Simulation summary

Task: estimate the DFT-PBEsol result for trigonal Al2LuLaO6 (space group #164).
Answer: directionally averaged hole effective mass (harmonic mean) 1.865 m0